formula; space group; theory; density [g/cm³]; energy above competing phases [meV/atom]; cohesive energy [eV/atom]; states at Fermi level [per eV per atom]
Fe₄Ni₅Zn; P4/m; r²SCAN; 8.58; 33; 4.43; 0.50